compound & space group & theory & formation energy [eV/atom] \\
\hline
trigonal InNiTlI₆ & P312 & r²SCAN+U & -0.51 \\